At the TM level, Hf3ZrS3Se5 (Cm) (remark: doubtful: it includes the strain energy of another functional's geometry) shows an energy of formation of -1.49 eV per atom.
According to WC, TaMoW2Co8 (P3m1) (remark: doubtful: it includes the strain energy of another functional's geometry) has an energy of formation of -0.07 eV per atom.
According to r²SCAN, Ga2CdAu2La (P-3m1) (+1.5% uniaxial strain along [0001]) has a lattice constant a of 4.455 Å, a lattice constant c of 7.427 Å, a density of 10.21 g/cm³, a mean distance to the nearest neighbour of 2.761 Å, a shortest distance from La to its first shell of neighbours of 3.280 Å and a longest distance from La to its first shell of neighbours of 3.713 Å.
According to vdW-DF2, Zr3PtS8 (P-3m1) has a hole mass (harmonic mean over directions) of 1.321 m_e.
According to r²SCAN, SnZnCu2S2Se2 (P1) has a lattice constant a of 5.535 Å, a lattice constant b of 5.551 Å, a lattice constant c of 6.805 Å, a density of 5.175 g/cm³ and a mean distance to the nearest neighbour of 2.348 Å.
According to AM05, ordered PbGe0.75Sn0.25 (Cmm2) has a density of states within about 0.2 eV of the Fermi level of 0.250 states/eV per atom.
At the rVV10 level, C10H9NO2 (P21) (at 2 GPa) shows a calculated smallest direct gap of 2.700 eV.
At the AM05 level, KCO2H (Cmcm) (+2% biaxial strain in the (100) plane, other dimensions held) shows a hole mass (harmonic mean over directions) of 2.775 m_e.